crystal, symmetry, method, remark, energy of formation [eV/atom]
germanium antimonide, "Fm3̄m, #225", DFT-PBEsol, -, 0.10
ordered BiGa₀.₅Al₀.₅Sb₂, "I4̄2m, #121", PET-MAD-S 1.6 (machine-learned potential), -, 0.10
NaAgH₂F₄, "C2/m, #12", SevenNet-0 (machine-learned potential), -, -1.78
Ti₃NiSi₄, "Pm, #6", MS2, doubtful: it includes the strain energy of another functional's geometry, -0.44
Ca2SeTe, R3m, MACE-MPA-0 (machine-learned potential), -, -1.61
Ti3AlN4, P-43m, DFT-PBEsol, -, -1.42
ordered AuZn₀.₂₅Cd₀.₇₅, "R3̄m, #166", AM05, -, -0.11
InBiSb₆Te₁₂, "Pm, #6", PBE+D3, -, -0.17